hexagonal moly disilicide (No. 180) (C40 structure, in tension along [2-1-10], other stresses relaxed) was studied in r2SCAN meta-GGA (remark: treated as a metal, though r2SCAN gives it a small gap), where its transverse strain along [0001] at 1% tensile strain equals -0.3 %, its transverse strain along [0001] at 2.5% tensile strain equals -0.7 %, its transverse strain along [0001] at 5% tensile strain equals -1.3 %, its transverse strain along [0001] at 7.5% tensile strain equals -1.9 %, its transverse strain along [0001] at 10% tensile strain equals -2.5 % and its transverse strain along [0001] at 12.5% tensile strain equals -3.1 %.